Formula, Space group, System, Functional, Remark, Result
cubic GaAs, -, "(V_As–O_As) defect complex, net spin moment: 0 μB for charge +2, 1 μB for charge +1, metastable defect configuration for charge +2", r²SCAN, one charge is never the lowest (negative U); one vibration describes it poorly; such values missed their lab check, "electron–phonon coupling strength (Huang–Rhys factor) in charge state +2, from the geometry of charge state +1 43; effective vibrational quantum ħΩ at charge +2 along the generalized coordinate Q between charge states +2 and +1 10 meV; electron–phonon coupling strength (Huang–Rhys factor) in charge state +1, from the geometry of charge state +2 44; effective vibrational quantum ħΩ at charge +1 along the generalized coordinate Q between charge states +2 and +1 9 meV; luminescence band width at 0 K for capture of an electron by the defect with charge +2 0.12 eV"
α-quartz SiO2, P3_221, "(P_Si–B_Si) defect complex, net spin moment: 1 μB for charge -1, 0 μB for charge -2, metastable defect configuration for charge -1", r²SCAN, one charge is never the lowest (negative U); the pair isn't bound at some charges; one vibration describes it poorly; such values missed their lab check, "electron–phonon coupling strength (Huang–Rhys factor) in charge state -1, from the geometry of charge state -2 64; effective vibrational quantum ħΩ at charge -1 along the generalized coordinate Q between charge states -1 and -2 39 meV; electron–phonon coupling strength (Huang–Rhys factor) in charge state -2, from the geometry of charge state -1 47; effective vibrational quantum ħΩ at charge -2 along the generalized coordinate Q between charge states -1 and -2 51 meV; full width at half maximum of the emission band at 0 K for hole capture at charge -2 0.51 eV"
wurtzite AlN, -, "As_N, total magnetic moment 1 μB for q = +3 and 2 μB for q = +2", r²SCAN, the spin is unsure; a lower electronic state was found; one vibration describes it poorly; one charge would lose its carrier to a band; such values missed their lab check, "electron–phonon coupling strength (Huang–Rhys factor) in charge state +3, from the geometry of charge state +2 13; effective vibrational quantum ħΩ at charge +3 along the generalized coordinate Q between charge states +3 and +2 37 meV; electron–phonon coupling strength (Huang–Rhys factor) in charge state +2, from the geometry of charge state +3 55; effective vibrational quantum ħΩ at charge +2 along the generalized coordinate Q between charge states +3 and +2 47 meV; luminescence band width at 0 K for capture of an electron by the defect with charge +3 0.54 eV"